At the one-shot HSE06 on r2SCAN+rVV10 orbitals and geometries level, a free-standing (110) film of 5 cation layers cut from polar orthorhombic (Pmn21) HfO2 (indexed on a 3.4 × 5.1 × 3.8 Å cell, in-plane lattice relaxed, with areas as cut, bare) (remark: not checked against measurements) shows an energy of the crystal that it was cut from relative to the bulk monoclinic (P21/c) phase of 136.2 meV per cation. According to one-shot HSE06 on r2SCAN+rVV10 orbitals and geometries, a free-standing (001) film of 2 cation layers cut from tetragonal (P42/nmc) ZrO2 (indexed on a 3.6 × 3.6 × 5.2 Å cell, with 2 × (O replaced by 2 F) on each face per 26 Å² cell) (remark: not checked against measurements) has an energy of the crystal that it was cut from relative to the bulk monoclinic (P21/c) phase of 96.6 meV per cation.